compound  symmetry  system  experimental value  theory  remark  result
AlSb  #216  under 4.5 GPa  AlSb (zincblende, F-43m) at ambient pressure: smallest direct gap 2.22 eV (298 K, electroreflectance)  PBE0@PBE  -  theoretical Eg (direct) 3.452 eV
CdZnBr2I2  Pmm2  -  -  PBE+D3(BJ)+SOC  -  mean atomic volume 34 Å3/atom
Sn2Ba2Se3Te3  #8  -  -  SCAN  -  electronic density of states near the Fermi level (within about 0.2 eV) 0.163 states/eV per atom
SrY2CoO5  Immm  -1.2% biaxial strain in the (001) plane  -  PBEsol  -  a 3.580 Å; b-axis length 5.560 Å; lattice parameter c 11.38 Å; calculated density 5.928 g/cc; average nearest-neighbor distance 2.161 Å; min. O–1NN distance 1.790 Å
Ta2GeSi3  #38  -  -  SevenNet-0 (machine-learned potential)  -  G_VRH 33.03 GPa; VRH Young's modulus 92.85 GPa
ZnMgO2  #156  -  -  PBE+D3(BJ)  -  lowest zone-centre optic mode frequency (negative when imaginary) 128.9 cm⁻¹
Na2H2OTe  #6  -  -  SevenNet-0 (machine-learned potential)  -  compression modulus 13 GPa
PbSiSb2  #160  -  -  PW91  -  electronic density of states near the Fermi level (within about 0.2 eV) 0.413 states/eV per atom; average band velocity magnitude at EF 6.383 10⁵ m/s
Ru2WNb2Ta  #99  -0.75% (110) biaxial strain  -  r²SCAN  -  a 3.191 Å; lattice parameter c 9.453 Å; calculated density 12.99 g/cc; average nearest-neighbor distance 2.720 Å; min. Ru–1NN distance 2.700 Å; longest center-to-vertex distance in the Ru coordination polyhedron 3.203 Å
Ag2S  #63  -0.5% (001) biaxial strain  unstrained Ag2S (argentite/acanthite): density 7.3 g/cm³  PBEsol  -  a 4.643 Å; b-axis length 6.886 Å; lattice parameter c 7.243 Å; calculated density 7.107 g/cc; average nearest-neighbor distance 2.418 Å; min. Ag–1NN distance 2.396 Å
ZnHgSeTe  #156  -  -  r²SCAN  without LO-TO splitting  top zone-centre optical mode 174 cm⁻¹
Sn4Ni3Ru  #146  -  -  RPBE  -  electronic density of states near the Fermi level (within about 0.2 eV) 0.525 states/eV per atom
ScZrIr4  F-43m  -  -  PET-OMat-S (machine-learned potential)  -  G_VRH 105.7 GPa; VRH Young's modulus 274.2 GPa; single-crystal elastic constant C11 332.9 GPa; single-crystal elastic constant C12 172.4 GPa; single-crystal elastic constant C44 127.0 GPa
delta-TiN  -  -  shear modulus 176.2 GPa, Young's modulus 340 GPa, C11 631 GPa (cubic), C12 165 GPa (cubic), C44 163 GPa (cubic), Poisson's ratio 0.25  PET-MAD-S 1.6 (machine-learned potential)  -  G_VRH 153.3 GPa; VRH Young's modulus 382.4 GPa; single-crystal elastic constant C11 550.1 GPa; single-crystal elastic constant C12 103.4 GPa; single-crystal elastic constant C44 118.6 GPa; νH 0.247
rock salt CaS  -  under 0.5 GPa  CaS (NaCl structure, Fm-3m) at ambient pressure: band gap 4.43 eV (2 K, indirect, X-Gamma)  LDA  -  theoretical electronic band gap 2.2 eV
Li6PAs  #187  +3% (10-10) biaxial strain  -  AM05  -  directionally averaged hole effective mass (harmonic mean) 0.461 m_e; ΔE vs. the undeformed cell 7.686 meV/atom; average in-plane normal stress (+ tensile, − compressive) 2.461 GPa
Ba2NI  #166  -  -  SevenNet-0 (machine-learned potential)  without LO-TO splitting  top zone-centre optical mode 285 cm⁻¹
Sc2MnFeO6  R3  -  -  PBE  not the ground state  electronic density of states near the Fermi level (within about 0.2 eV) 0.492 states/eV per atom; spin polarisation in the vicinity of the Fermi level -99.86 %; maximum local spin moment 3.581 μ_B
hexagonal GaPtMn  -  spin polarisation off  -  r²SCAN  -  electronic density of states near the Fermi level (within about 0.4 eV) 1.591 states/eV per atom; energy difference ΔE with respect to the ferromagnetically initialised state 2170 meV per Mn atom
thenardite (Na2SO4)  -  -  -  HSE06@PBE  -  theoretical Eg (direct) 7.391 eV
Zr2CN  P3m1  -  -  PET-OMAD-S (machine-learned potential)  -  ΔHf -1.5 eV per atom
Rb2V2Ga2O7  Imm2  -  -  r²SCAN  -  maximum local spin moment 1.690 μ_B
Ni2CoRuSi8  #160  under 8 GPa  -  PBEsol  -  electronic density of states near the Fermi level (within about 0.4 eV) 0.253 states/eV per atom
Ni2Cs2Cl3I3  #8  ε_[001] = +1%, uniaxial  -  CHGNet 0.3.0+D3(BJ) (machine-learned potential)  -  mean atomic volume 32 Å3/atom
1T-HfS2  #164  -1% (0001) biaxial strain  -  LDA  -  lowest zone-centre optic mode frequency (negative when imaginary) 154.4 cm⁻¹
Na6GeO  #187  -  -  r²SCAN  -  electronic density of states near the Fermi level (within about 0.2 eV) 0.302 states/eV per atom
InGa2As2Sb  I-4m2  +3.6% shear strain between [110] and [001]  -  PET-OMat-S (machine-learned potential)  -  lowest zone-centre optic mode frequency (negative when imaginary) 53.99 cm⁻¹
Li2Ge2O5  Ccc2  -  -  HSE06@PBE  -  theoretical Eg (direct) 5.404 eV
NiPdGe2Co4O8  #12  -  -  MACE-MPA-0 (machine-learned potential)  -  compression modulus 154 GPa
LaAsO4  #141  under 8 GPa  -  LDA  -  static k value 10
HfZr2CN2  #156  -  -  PET-OMAD-S (machine-learned potential)  -  ΔHf -1.7 eV per atom
AgLaOS  #156  +6.75% [1-100]/[0001] shear strain  -  PBE+D3(BJ)  -  ΔE vs. the undeformed cell 1.978 meV/atom; τ_shear 0.427 GPa